Computed values

r²SCAN predicts that the polar Pca2₁ phase of Hf0.5Zr0.5O2 with 6.25 cat.% Mg and 6.25 cat.% W (unstressed, one Hf14Zr14Mg2W2O64 special quasi-random structure, single-domain, long axis labelled 1, positive 3 along the polarization relative to the fluorite parent phase) (remark: not checked against measurements) has an e33 of -1.57 C m⁻², an e31 of -2.62 C m⁻², an e32 of -1.73 C m⁻², an e15 of -0.43 C m⁻² and an e24 of 0.65 C m⁻².
r²SCAN gives the polar orthorhombic Pca21 phase of ZrO2 in which aluminum replaces 6.25% of the cations, filling consecutive cation planes normal to c one at a time, and 1.56% of the oxygen atoms are removed for charge balance (cell and ions relaxed to zero stress, Zr30Al2O63 cell, single-domain state, 1 along the long axis, 3 along P measured from the fluorite phase) (remark: not checked against measurements) an e33 of -1.66 C m⁻², an e31 of -2.49 C m⁻², an e32 of -1.83 C m⁻², an e15 of -0.42 C m⁻² and an e24 of 0.59 C m⁻².
r2SCAN+rVV10 gives polar orthorhombic (Pca21) HfO2 with Lu on 6.25% of the cation sites and compensating vacancies on 1.56% of the O sites ((111) film at 0% biaxial strain, one quasi-random Hf30Lu2O63 cell, single domain, axis 1 the long one and 3 along the polarization as counted from fluorite) (remark: not checked against measurements) an e33 of -1.22 C m⁻², an e31 of -1.31 C m⁻², an e32 of -1.32 C m⁻², an e15 of -0.18 C m⁻² and an e24 of 0.62 C m⁻².
LDA predicts that polar orthorhombic (Pca21) Hf0.5Zr0.5O2 with Mg on 3.12% of the cation sites and Ta on 6.25% of the cation sites (stress-free, one quasi-random Zr15Hf14Ta2MgO64 cell, single domain, axis 1 the long one and 3 along the polarization as counted from fluorite) (remark: not checked against measurements) has an e33 of -1.61 C m⁻², an e31 of -1.33 C m⁻², an e32 of -1.53 C m⁻², an e15 of -0.18 C m⁻² and an e24 of 0.75 C m⁻².
PBEsol gives polar o-phase ZrO2 with Ce replacing 12.5% of the cations plane by plane, in adjacent cation planes normal to its a axis (cell and ions relaxed to zero stress, Zr28Ce4O64 cell, single-domain state, 1 along the long axis, 3 along P measured from the fluorite phase) (remark: not checked against measurements) an e33 of -2.00 C m⁻², an e31 of -1.48 C m⁻², an e32 of -1.97 C m⁻², an e15 of -0.20 C m⁻² and an e24 of 0.77 C m⁻².
LDA predicts that Ge-substituted Pca2₁ Hf0.75Zr0.25O2, 6.25% of cation sites (unstressed, one Hf23Zr7Ge2O64 special quasi-random structure, single-domain, long axis labelled 1, positive 3 along the polarization relative to the fluorite parent phase) (remark: not checked against measurements) has an e33 of -1.70 C m⁻², an e31 of -1.97 C m⁻², an e32 of -1.67 C m⁻², an e15 of -0.34 C m⁻² and an e24 of 0.86 C m⁻².
LDA predicts that HfO2:(Y,F) in the polar Pca2₁ phase, 3.12% cation-site Y and 1.56% anion-site F (unstressed, one Hf31YO63F special quasi-random structure, single-domain, long axis labelled 1, positive 3 along the polarization relative to the fluorite parent phase) (remark: not checked against measurements) has an e33 of -1.44 C m⁻², an e31 of -1.24 C m⁻², an e32 of -1.34 C m⁻², an e15 of -0.16 C m⁻² and an e24 of 0.70 C m⁻².
PBEsol gives the polar Pca2₁ phase of HfO2 with 12.5 cat.% Al and 6.25 cat.% W (unstressed, one Hf26Al4W2O64 special quasi-random structure, single-domain, long axis labelled 1, positive 3 along the polarization relative to the fluorite parent phase) (remark: not checked against measurements) an e33 of -2.02 C m⁻², an e31 of -3.28 C m⁻², an e32 of -2.17 C m⁻², an e15 of -0.62 C m⁻² and an e24 of 0.61 C m⁻².
r2SCAN+rVV10 predicts that Pca2_1 ZrO2 with 12.5 cat.% Al clustered on adjacent cation sites and compensating V_O on 3.12% of O sites (cell and ions relaxed to zero stress, Zr28Al4O62 cell, single-domain state, 1 along the long axis, 3 along P measured from the fluorite phase) (remark: not checked against measurements) has an e33 of -2.67 C m⁻², an e31 of -1.97 C m⁻², an e32 of -2.91 C m⁻², an e15 of -0.16 C m⁻² and an e24 of 0.54 C m⁻².
HSE06 gives wurtzite Al0.67Sc0.33N with 8.33% Ca and 8.33% Ti on the cation sublattice (unstressed single-domain crystal, disorder represented by a single Al24Sc16Ti4Ca4N48 quasirandom cell) (remark: not checked against measurements; functionals disagree widely) an e33 of 2.86 C m⁻².
PBEsol predicts that Si-substituted Pca2₁ Hf0.25Zr0.75O2, 6.25% of cation sites (unstressed, one Zr23Hf7Si2O64 special quasi-random structure, single-domain, long axis labelled 1, positive 3 along the polarization relative to the fluorite parent phase) (remark: not checked against measurements; a more distorted form of the stress-free polar phase is lower) has an e33 of -1.97 C m⁻², an e31 of -2.07 C m⁻², an e32 of -1.81 C m⁻², an e15 of -0.44 C m⁻² and an e24 of 1.05 C m⁻².
PBEsol predicts that polar orthorhombic (Pca21) HfO2 with Mg on 6.25% of the cation sites and compensating vacancies on 3.12% of the O sites ((111) film at -2% biaxial strain, one quasi-random Hf30Mg2O62 cell, single domain, axis 1 the long one and 3 along the polarization as counted from fluorite) (remark: not checked against measurements) has an e33 of -1.19 C m⁻², an e31 of -0.65 C m⁻², an e32 of -1.15 C m⁻², an e15 of -0.01 C m⁻² and an e24 of 0.71 C m⁻².
LDA gives the polar Pca2₁ phase of ZrO2 with 6.25 cat.% Y and 6.25 cat.% V (unstressed, one Zr28Y2V2O64 special quasi-random structure, single-domain, long axis labelled 1, positive 3 along the polarization relative to the fluorite parent phase) (remark: not checked against measurements; functionals disagree widely) an e33 of -1.87 C m⁻².